r2SCAN+rVV10 predicts that Ge₂SbInTe₅ in P3m1 ((0001) biaxial strain, ε = +2.4%) has a lattice constant a of 4.340 Å, a lattice constant c of 33.08 Å, a density of 6.277 g/cm³, a mean distance to the nearest neighbour of 2.939 Å, a shortest distance from Sb to its first shell of neighbours of 2.989 Å and a longest distance from Sb to its first shell of neighbours of 3.244 Å. In experiments on unstrained Ge2SbInTe5 (trigonal, P-3m1), the density is 6.4356 g/cm³ (X-ray density from lattice parameters). GGA-PBEsol gives Sn₂Si₂CGe₃ in Amm2 (+1.5% [010] uniaxial strain) a lattice constant a of 3.924 Å, a lattice constant b of 7.862 Å, a lattice constant c of 11.08 Å, a density of 5.085 g/cm³, a mean distance to the nearest neighbour of 2.263 Å and a shortest distance from Sn to its first shell of neighbours of 2.363 Å. GGA-PBE predicts that Zn₂SSe in P4̄m2 ((001) biaxial strain, ε = +0.5%) has a strain normal to the (001) plane of -0.570 %. PBE+D3(BJ) gives CoCuSb₆ in Pmn2₁ (+1.5% [010] uniaxial strain) a density of states within about 0.4 eV of the Fermi level of 0.507 states/eV per atom, an energy relative to the unstrained cell of 0.695 meV/atom and a uniaxial stress, positive in tension of 0.716 GPa.